Computed values

## In₃AuLa₃Ge₂ (P6̄2m)
r2SCAN meta-GGA results
nearest-neighbour bond length d(Au–In): 2.93 Å
nearest-neighbour bond length d(In–Ge): 2.96 Å
nearest-neighbour bond length d(La–Au): 3.13 Å

## PdIr₂Zr (P4/mmm)
r2SCAN meta-GGA results
nearest-neighbour bond length d(Ir–Pd): 2.80 Å
nearest-neighbour bond length d(Zr–Ir): 2.80 Å

## AsTeS₃ (P2₁/c)
r²SCAN+rVV10 results
nearest-neighbour bond length d(As–S): 2.28 Å
nearest-neighbour bond length d(Te–S): 2.39 Å

## Bi₂Ca₂Ba₂O (I4/mmm)
r²SCAN+rVV10 results
nearest-neighbour bond length d(Ca–O): 2.47 Å
nearest-neighbour bond length d(Ba–O): 2.92 Å
nearest-neighbour bond length d(Ca–Bi): 3.36 Å

## LaZn3P3 (P63/m)
r2SCAN meta-GGA results
nearest-neighbour bond length d(Zn–P): 2.33 Å
nearest-neighbour bond length d(La–P): 3.03 Å

## Bi₂In₆Co (P6̄2m)
r²SCAN+rVV10 results
nearest-neighbour bond length d(Co–In): 2.73 Å
nearest-neighbour bond length d(In–Bi): 3.14 Å

## CuPd₉V₂ (P4/mmm)
r2SCAN meta-GGA results
nearest-neighbour bond length d(V–Pd): 2.66 Å
nearest-neighbour bond length d(Pd–Cu): 2.72 Å
minimum Pd–Pd interatomic distance: 2.72 Å

## Y₅CSe₄ (I4/m)
r2SCAN meta-GGA results
nearest-neighbour bond length d(Y–C): 2.47 Å
nearest-neighbour bond length d(Y–Se): 2.85 Å

## Sc3FeSi3 (Pnma)
r2SCAN meta-GGA results
nearest-neighbour bond length d(Fe–Si): 2.36 Å
minimum Si–Si interatomic distance: 2.41 Å
nearest-neighbour bond length d(Sc–Si): 2.71 Å

## RuPtIn2 (P4/mmm)
r2SCAN meta-GGA results
nearest-neighbour bond length d(Pt–In): 2.81 Å
nearest-neighbour bond length d(Ru–In): 2.81 Å

## Ga₃Zn₃Sc₂ (Pmmm)
r2SCAN meta-GGA results
minimum Zn–Zn interatomic distance: 2.80 Å
nearest-neighbour bond length d(Zn–Ga): 2.81 Å
nearest-neighbour bond length d(Sc–Ga): 2.83 Å

## Sc2(TeO3)3 (P63/m)
r2SCAN meta-GGA results
nearest-neighbour bond length d(Te–O): 1.85 Å
nearest-neighbour bond length d(Sc–O): 2.03 Å

## AlAu₂Mg (P4/mmm)
r2SCAN meta-GGA results
nearest-neighbour bond length d(Au–Al): 2.79 Å
nearest-neighbour bond length d(Mg–Au): 2.79 Å

## C13H9IN2O2 (P-1)
r²SCAN+rVV10 results
nearest-neighbour bond length d(C–H): 1.08 Å
nearest-neighbour bond length d(O–N): 1.23 Å
nearest-neighbour bond length d(C–N): 1.28 Å
minimum C–C interatomic distance: 1.38 Å
nearest-neighbour bond length d(C–I): 2.11 Å

## ordered Zr₀.₅Ti₀.₅O₂ (C2/m)
r2SCAN meta-GGA results
nearest-neighbour bond length d(Ti–O): 1.82 Å
nearest-neighbour bond length d(Zr–O): 1.95 Å

## Bi₃Y₄P (Cmmm)
r²SCAN+rVV10 results
nearest-neighbour bond length d(Y–P): 2.94 Å
nearest-neighbour bond length d(Y–Bi): 3.07 Å

## Fe₇Zn₂O₁₂ (I4₁/amd)
r²SCAN+U results
nearest-neighbour bond length d(Zn–O): 1.97 Å
nearest-neighbour bond length d(Fe–O): 1.99 Å

## Ga₂Pd₃Ba₂ (C2/m)
r2SCAN meta-GGA results
nearest-neighbour bond length d(Pd–Ga): 2.51 Å
nearest-neighbour bond length d(Ba–Pd): 3.27 Å

## Ta4AlP (P4/mcc)
r2SCAN meta-GGA results
nearest-neighbour bond length d(Ta–P): 2.56 Å
minimum Al–Al interatomic distance: 2.57 Å

## TaNbVO6 (P-31c)
r²SCAN+U results
nearest-neighbour bond length d(Nb–O): 2.00 Å
nearest-neighbour bond length d(Ta–O): 2.00 Å
nearest-neighbour bond length d(V–O): 2.10 Å

## Ga₃Pt₂Sr₄ (C2/m)
r2SCAN meta-GGA results
nearest-neighbour bond length d(Pt–Ga): 2.57 Å
nearest-neighbour bond length d(Sr–Pt): 3.10 Å

## C14H18BrNOS (P21)
r²SCAN+rVV10 results
nearest-neighbour bond length d(H–N): 1.02 Å
nearest-neighbour bond length d(C–H): 1.08 Å
nearest-neighbour bond length d(C–O): 1.23 Å
minimum C–C interatomic distance: 1.33 Å
nearest-neighbour bond length d(C–S): 1.80 Å
nearest-neighbour bond length d(C–Br): 1.90 Å

## Ga₂In₅Ag₄ (P1̄)
r2SCAN meta-GGA results
nearest-neighbour bond length d(Ag–Ga): 2.72 Å
nearest-neighbour bond length d(Ag–In): 2.96 Å
minimum In–In interatomic distance: 2.97 Å

## CoLa₆Te₂ (P6̄2m)
r²SCAN+rVV10 results
nearest-neighbour bond length d(La–Co): 2.87 Å
nearest-neighbour bond length d(La–Te): 3.32 Å